RbErSbF7 (P-1) by r2SCAN+rVV10 -> density 5.34 g/cm3
rhombohedral LiAu$_2$ (R$\bar{3}$m) by rev-vdW-DF2 -> mean atomic volume 16.2 Å^3/atom
monoclinic Mn$_3$FeNi$_6$ (Cm) by r²SCAN -> density 8.32 g/cm3, E$_{coh}$ 4.37 eV atom⁻¹, DOS at E$_F$ 0.497 per eV per atom
YCu2O4 (C2/c) by an independent-particle absorption spectrum (r2SCAN+U) -> theoretical maximum solar cell efficiency for a film 100 nm thick 16.2 %
cubic Mg$_3$GeN (Pm$\bar{3}$m) by r²SCAN -> compression modulus 87 GPa
orthorhombic Mn$_2$HF$_3$ (C222) by r2SCAN+U -> density 3.31 g/cm3, E$_{hull}$ (compound itself excluded from the hull) 72 meV per atom
orthorhombic Sr$_2$Ru$_2$O$_7$ (Cmc2$_1$) by r2SCAN, with HSE06's ε∞ -> top of the phonon spectrum at Γ with the LO–TO correction applied 821 cm-1, highest principal index of refraction 2.72
monoclinic Rb$_4$Re$_2$O$_9$ (C2/c) by r2SCAN0 -> ion-clamped dielectric constant 2.66, min. optical phonon freq. (Γ point) 28 cm-1, top of the phonon spectrum at Γ with the LO–TO correction applied 982 cm-1